Computed values

RPBE//r2SCAN+rVV10 run on α-cristobalite SiO2(101) at a hydroxyl coverage of 4.9 nm⁻² (one OH per silanol Si), reaction O-SiH3* + MeOH → O-SiH2(OMe)* + H2 (co-reactant's ligand exchange; following O-H* + SiH3(NiPr2) → O-SiH3* + HNiPr2; the grafted Si is bonded to one O of the surface), slab area 1.63 nm² per cell (remark: not checked against measurements) finished: adsorption energy before reaction (negative if bound) = -0.26 eV, reaction energy (from the separated reactants to the separated products) = -0.83 eV, reaction energy (from the separated reactants to the adsorbed products, before desorption) = -0.85 eV, desorption energy of the gaseous product = 0.02 eV